DFT results

formula & symmetry & case & functional & remark & result & experimental value \\
\hline
BaSeBr & Immm & - & SevenNet-0 (machine-learned potential) & - & average volume per atom 37.5 Å³ per atom & - \\
tetragonal intermetallic Al$_2$ScSn & P4/mmm, tetragonal & - & GGA-PBEsol & - & calculated electronic band gap 0.00 eV & - \\
Al2AsP & P-4m2 & - & HSE & - & average volume per atom 21.7 Å³ per atom & - \\
SrSnS2 & R-3m & on the lattice of SrPbS2 & r²SCAN & without LO-TO splitting & highest-frequency Γ mode without LO–TO splitting 235 1/cm & - \\
orthorhombic zirconium tin oxide (ZrSn$_3$O$_8$) & Pmmm, orthorhombic & - & r²SCAN & - & bulk modulus B$_0$ 208 GPa & - \\
trigonal NiSbTe & P3m1, trigonal & - & BEEF-vdW & - & lowest zone-center optical phonon frequency (negative if imaginary) 92.95 1/cm & - \\
monoclinic CsAuClF$_2$ & C2/m, monoclinic & - & r²SCAN & - & a 10.09 angstrom; b lattice parameter 6.584 angstrom; length of lattice vector c 8.976 angstrom; theoretical density 4.899 g/cm^3; mean nearest-neighbour distance 2.269 angstrom; conventional-cell β 113.5 ° & - \\
low cristobalite (silica) & - & +0.5% (001) biaxial strain & r2SCAN+D4 & - & calculated electronic band gap 6.20 eV & unstrained SiO2 (α-quartz, P3121): band gap 8.9 eV \\
γ'-molybdenum monocarbide & P6$_3$/mmc, hexagonal & under 4 GPa & r2SCAN+SOC & - & mean density of states in a window of roughly ±0.2 eV centred on E$_F$ 0.328 states/eV per atom & - \\
BaCuZn2 & R-3m & - & HISS+SOC & - & mean density of states in a window of roughly ±0.2 eV centred on E$_F$ 0.476 states/eV per atom; mean Fermi speed 6.711 10⁵ m/s & - \\
orthorhombic intermetallic Mg$_4$YSc$_3$Ir$_2$ & Amm2, orthorhombic & -2.25% (010) biaxial strain, out-of-plane dimension fixed & GGA-PBEsol & - & mean density of states in a window of roughly ±0.2 eV centred on E$_F$ 0.493 states/eV per atom; energy difference ΔE with respect to the unstrained lattice 8.734 meV atom⁻¹; avg. in-plane stress (+ = tension) -3.190 GPa & - \\
tetragonal barium vanadium selenide (Ba$_3$VSe$_5$) & I4/mcm, tetragonal & - & PBEsol+SOC & - & largest local magnetic moment (spin contribution) 0.978 Bohr magnetons; highest atom-resolved orbital moment m$_L$ in absolute value 0.025 Bohr magnetons & - \\
rhombohedral gold cobalt oxide (AuCoO$_2$) & R$\bar{3}$m, rhombohedral & - & RPA@r2SCAN & - & formation energy per atom -0.81 eV atom⁻¹ & - \\
β-magnesium silicide & - & uniaxial [111] strain of +2% & PET-OMat-S (machine-learned potential) & - & energy difference ΔE with respect to the unstrained lattice 2.758 meV atom⁻¹; uniaxial stress (+ tensile, − compressive) 1.964 GPa & - \\
trigonal sodium indium selenide (NaInSe$_2$) & P$\bar{3}$m1, trigonal & - & HSE & - & calculated electronic band gap 1.94 eV & - \\
rhombohedral intermetallic CoNi$_2$Ag & R$\bar{3}$m, rhombohedral & - & HSE & doubtful: the cell isn't fully relaxed & net spin moment 0.99 Bohr magnetons per atom & - \\